Within LDA, intermetallic ZrRuNiMg (F-43m) (lattice parameters set to ZrRuNiIn values) is found to have a total magnetic moment per atom of 0.00 μB per atom.